Computed values

DFT (PBEsol) gives RuCo5 in Amm2, #38 a lattice constant a of 3.993 angstrom, a cell length b of 2.509 angstrom, a c of 12.96 angstrom, a density of 10.12 g/cc, an average nearest-neighbour interatomic distance of 2.446 angstrom and a shortest Co–neighbor distance in the first coordination shell of 2.418 angstrom.